Computed values

Crystal	Space group	System	Method	Result
orthorhombic Ni5Ge3	Cmmm	-	GGA-PBE	density of states within about 0.2 eV of the Fermi energy 0.523 states/eV per atom
PtZn2	Fm-3m	-	r²SCAN	density of states within about 0.2 eV of the Fermi energy 0.276 states/eV per atom; mean carrier speed at the Fermi energy 10.97 10⁵ m/s
monoclinic Al3Ir	C2/m	-	GGA-PBE	density of states within about 0.2 eV of the Fermi energy 0.311 states/eV per atom
TaSiC2	P3m1	+1.5% biaxial strain in the (0001) plane	WC	density of states within about 0.2 eV of the Fermi energy 0.200 states/eV per atom
orthorhombic Pb3Sn3Si2	Pmm2	at p = 1 GPa	GGA-PBEsol	density of states within about 0.2 eV of the Fermi energy 0.182 states/eV per atom
NbSeTe	-	sheet, +2% biaxial strain in its plane	GGA-PBEsol	density of states within about 0.2 eV of the Fermi energy 0.965 states/eV per atom; total energy per atom referenced to zero strain 8.160 meV per atom; mean in-plane stress (σxx + σyy)/2 (negative in compression) 1.741 N/m
CoPd2Ni	Cmmm	-	GGA-PBEsol	density of states within about 0.2 eV of the Fermi energy 1.455 states/eV per atom; mean carrier speed at the Fermi energy 2.446 10⁵ m/s; spin polarization P close to the Fermi level -75.99 %; maximum atom-resolved spin moment 1.973 Bohr magnetons
monoclinic IrPtCo2Si4	Pm	lattice fixed to that of Co2PtNiSi4	LDA	density of states within about 0.2 eV of the Fermi energy 0.313 states/eV per atom
trigonal ReMoS3Se	P3m1	-	r2SCAN+rVV10	density of states within about 0.2 eV of the Fermi energy 0.367 states/eV per atom; spin polarization P close to the Fermi level 61.65 %; maximum atom-resolved spin moment 0.754 Bohr magnetons
TaPt2Se6	P-3m1	-	LDA	density of states within about 0.2 eV of the Fermi energy 0.329 states/eV per atom
WTaTe4	-	nanosheet	GGA-PBEsol	density of states within about 0.2 eV of the Fermi energy 0.698 states/eV per atom
tetragonal AlCuCoTi	P4mm	-	LDA	density of states within about 0.2 eV of the Fermi energy 0.714 states/eV per atom; mean carrier speed at the Fermi energy 2.959 10⁵ m/s
L12 Co3Ti	-	-	GGA-PBEsol	density of states within about 0.2 eV of the Fermi energy 1.312 states/eV per atom; mean carrier speed at the Fermi energy 2.312 10⁵ m/s; spin polarization P close to the Fermi level -43.88 %; Hill-averaged shear modulus GH 97.50 GPa; VRH Young's modulus 223.4 GPa; second-order elastic constant C11 185.0 GPa
cubic NiCoRuCu	F-43m	-	r²SCAN	density of states within about 0.2 eV of the Fermi energy 0.512 states/eV per atom; mean carrier speed at the Fermi energy 3.354 10⁵ m/s; spin polarization P close to the Fermi level -37.50 %; maximum atom-resolved spin moment 2.160 Bohr magnetons
A15 Mo3Ge	-	-	optB88-vdW	density of states within about 0.2 eV of the Fermi energy 0.535 states/eV per atom
orthorhombic NbZrSi4	Amm2	-	SCAN	density of states within about 0.2 eV of the Fermi energy 0.407 states/eV per atom
orthorhombic NiCoB	Fmmm	at p = 4 GPa	GGA-PBEsol	density of states within about 0.2 eV of the Fermi energy 0.782 states/eV per atom; spin polarization P close to the Fermi level -12.94 %; maximum atom-resolved spin moment 0.535 Bohr magnetons
cubic LaLi2	Fd-3m	-	r²SCAN	density of states within about 0.2 eV of the Fermi energy 1.234 states/eV per atom
hexagonal ReWS2Te2	P-6m2	-	GGA-PBEsol	density of states within about 0.2 eV of the Fermi energy 0.334 states/eV per atom
tetragonal FeSrNSe2	P4/mmm	-	GGA-PBEsol	density of states within about 0.2 eV of the Fermi energy 0.963 states/eV per atom; spin polarization P close to the Fermi level -43.97 %; maximum atom-resolved spin moment 1.333 Bohr magnetons
orthorhombic NiPtCoW	Pmmm	+1.6% equibiaxial strain in (001), other strain components zero	GGA-PBE	density of states within about 0.2 eV of the Fermi energy 1.366 states/eV per atom; mean carrier speed at the Fermi energy 2.160 10⁵ m/s
GaAlB2N4	P3m1	-	PBE+D3(BJ)	density of states within about 0.2 eV of the Fermi energy 0.336 states/eV per atom
monoclinic Ni2TiCoGe4	Pm	+2% equibiaxial strain in (100)	GGA-PBE	density of states within about 0.2 eV of the Fermi energy 0.529 states/eV per atom; total energy per atom referenced to zero strain 2.030 meV per atom; average in-plane normal stress (+ tensile, − compressive) 1.247 GPa
CrB-type ZrCu	-	-	AM05	density of states within about 0.2 eV of the Fermi energy 0.913 states/eV per atom